1. a-InGaZnO₄ (cooling rate 3 K/ps), In atom (bonded to 6 O; 3.57 Å from the defect) at an O vacancy (charge 0; the missing O was bonded to 2 In and 1 Ga; nearest metals Ga at 1.6 Å, In at 1.8 Å, In at 2.4 Å, Ga at 3.3 Å and Zn at 3.4 Å): r²SCAN (remark: not checked against measurements; a learned potential made the glass; with the core hole its sign may differ) initial-state ΔBE(In 1s) vs. the In mean in the defect-free film -0.10 eV, defect-induced initial-state shift in the In 1s binding energy of the same atom 0.02 eV